PBEsol predicts that a (110)-oriented surface of Zr3Fe2Ir in P4/mmm, No. 123 (9.0 Å thick film) has an average DOS within approximately ±0.2 eV of the Fermi level of 0.775 states/eV per atom, a spin polarisation of the electronic states near the Fermi level of -17.99 % and a highest spin magnetic moment among all atomic sites of 0.340 μB.
HISS gives a (10-10)-oriented surface of CoPt2 in P-62m, No. 189 (18.9 Å thick film) an average DOS within approximately ±0.2 eV of the Fermi level of 0.269 states/eV per atom, a spin polarisation of the electronic states near the Fermi level of -25.10 % and a highest spin magnetic moment among all atomic sites of 2.567 μB.
HISS gives a (100)-oriented surface of TiTaSb in I4/mmm, No. 139 (8.0 Å thick film) an average DOS within approximately ±0.2 eV of the Fermi level of 0.464 states/eV per atom.
vdW-DF-C09 gives Ag3Al7 in C2/m an average DOS within approximately ±0.2 eV of the Fermi level of 0.318 states/eV per atom.
WC gives the (10-10) surface of Ti6N2O in P-31m (17.8 Å film) an average DOS within approximately ±0.2 eV of the Fermi level of 0.810 states/eV per atom.
mBEEF predicts that CoNi4 in I4/m, No. 87 has an average DOS within approximately ±0.2 eV of the Fermi level of 0.912 states/eV per atom, a spin polarisation of the electronic states near the Fermi level of -70.07 % and a highest spin magnetic moment among all atomic sites of 1.893 μB.
WC gives Ca2LaZn3 in P4/mmm, No. 123 an average DOS within approximately ±0.2 eV of the Fermi level of 0.787 states/eV per atom.
r2SCAN predicts that a (11-20) film of Co2Ni7 (about 8 Å thick ({211} on the underlying cubic axes), with Al for the outermost Ni) has an average DOS within approximately ±0.2 eV of the Fermi level of 0.873 states/eV per atom, a spin polarisation of the electronic states near the Fermi level of -67.55 % and a highest spin magnetic moment among all atomic sites of 1.991 μB.
HISS gives a (010)-oriented surface of SrGa2Al in Pnma, No. 62 (10.4 Å thick film) (remark: doubtful) an average DOS within approximately ±0.2 eV of the Fermi level of 0.326 states/eV per atom.
vdW-DF2 predicts that a (010)-oriented surface of LaRuSi2 in P2_1/m, No. 11 (4.1 Å thick film) (remark: doubtful) has an average DOS within approximately ±0.2 eV of the Fermi level of 0.634 states/eV per atom.
HSEsol gives Ti2MoCu in Fm-3m an average DOS within approximately ±0.2 eV of the Fermi level of 0.616 states/eV per atom and a mean Fermi velocity ⟨vF⟩ of 4.511 10⁵ m/s.
r2SCAN predicts that Mg4PtPdGe2 in P-6m2, No. 187 has an average DOS within approximately ±0.2 eV of the Fermi level of 0.225 states/eV per atom.
PBEsol predicts that a (010)-oriented surface of SrLaGa2 in P2_1/m, No. 11 (6.5 Å thick film) has an average DOS within approximately ±0.2 eV of the Fermi level of 0.965 states/eV per atom.
OFR2 gives RhCu2 in P-3m1 an average DOS within approximately ±0.2 eV of the Fermi level of 0.815 states/eV per atom and a mean Fermi velocity ⟨vF⟩ of 3.870 10⁵ m/s.
HSE06 predicts that a (100)-oriented surface of BaRhGe3 in I4mm, No. 107 (11.3 Å thick film) has an average DOS within approximately ±0.2 eV of the Fermi level of 0.383 states/eV per atom.
PBEsol gives the (010) surface of Pd6Cu5Ge in Cmmm (12.6 Å film) an average DOS within approximately ±0.2 eV of the Fermi level of 0.323 states/eV per atom.
HSE06 gives Sc2CoAl4Ge2 in I4/mmm, No. 139 an average DOS within approximately ±0.2 eV of the Fermi level of 0.192 states/eV per atom.
r2SCAN predicts that a (11-20)-oriented surface of FePtPdNi in R3m, No. 160 (4.0 Å thick film) has an average DOS within approximately ±0.2 eV of the Fermi level of 0.763 states/eV per atom, a spin polarisation of the electronic states near the Fermi level of -44.20 % and a highest spin magnetic moment among all atomic sites of 3.282 μB.
rev-vdW-DF2 gives a (10-10)-oriented surface of Hf5MoN6 in P-62m, No. 189 (4.6 Å thick film) an average DOS within approximately ±0.2 eV of the Fermi level of 0.690 states/eV per atom.
PBEsol gives a (10-10)-oriented surface of UIrAl in P-62m, No. 189 (11.8 Å thick film) an average DOS within approximately ±0.2 eV of the Fermi level of 1.861 states/eV per atom, a spin polarisation of the electronic states near the Fermi level of 56.33 % and a highest spin magnetic moment among all atomic sites of 1.932 μB.
PBEsol predicts that a (001)-oriented slab of Mn3Co2 (~9 Å slab cut parallel to {11-21} of the hexagonal parent structure, with Ir occupying the outermost Co sites) (remark: doubtful) has an average DOS within approximately ±0.2 eV of the Fermi level of 1.278 states/eV per atom, a spin polarisation of the electronic states near the Fermi level of 4.08 % and a highest spin magnetic moment among all atomic sites of 2.992 μB.
r2SCAN predicts that a (110)-oriented surface of La4Sc in I4/mmm, No. 139 (5.1 Å thick film) has an average DOS within approximately ±0.2 eV of the Fermi level of 2.061 states/eV per atom.
HSE06 predicts that a (110)-oriented surface of Pt3CuAl2 in P4/mmm, No. 123 (6.0 Å thick film) (remark: doubtful) has an average DOS within approximately ±0.2 eV of the Fermi level of 0.388 states/eV per atom.
r²SCAN+SOC gives a (11-20)-oriented surface of Zr2PbC MAX phase (6.7 Å thick film) an average DOS within approximately ±0.2 eV of the Fermi level of 0.637 states/eV per atom.
PBEsol predicts that a (110)-oriented surface of Zr2VN2 in C2/m, No. 12 (8.2 Å thick film) has an average DOS within approximately ±0.2 eV of the Fermi level of 0.618 states/eV per atom.
r²SCAN+rVV10 gives a (110)-oriented surface of MgRhNiIn in F-43m, No. 216 (4.4 Å thick film) an average DOS within approximately ±0.2 eV of the Fermi level of 0.593 states/eV per atom.
r2SCAN predicts that a (10-10)-oriented surface of CaIr2RhAl4 in R-3m, No. 166 (6.1 Å thick film) has an average DOS within approximately ±0.2 eV of the Fermi level of 0.367 states/eV per atom.
optPBE-vdW gives a (10-10)-oriented slab of Zr3Ir2PdAl3 (≈12-Å-thick layer with the outermost Zr substituted by Ti, indices in the ordered crystal's lattice basis) an average DOS within approximately ±0.2 eV of the Fermi level of 0.678 states/eV per atom.
PBEsol predicts that Sc5Co4Sn in P4/mmm, No. 123 has an average DOS within approximately ±0.2 eV of the Fermi level of 0.519 states/eV per atom, a Hill shear modulus of 52.15 GPa, a Hill Young's modulus EH of 135.2 GPa, an elastic stiffness c11 of 206.3 GPa, an elastic stiffness c12 of 51.69 GPa and an elastic stiffness c13 of 73.61 GPa.
r2SCAN gives a (110)-oriented surface of CV2 in Pbcn, No. 60 (3.5 Å thick film) an average DOS within approximately ±0.2 eV of the Fermi level of 0.732 states/eV per atom.
r²SCAN+SOC gives the (110) surface of Au3Ag7 in C2/m (7.8 Å film) an average DOS within approximately ±0.2 eV of the Fermi level of 0.294 states/eV per atom.
LDA gives Zr2PtGe in P2_1/m, No. 11 an average DOS within approximately ±0.2 eV of the Fermi level of 0.788 states/eV per atom.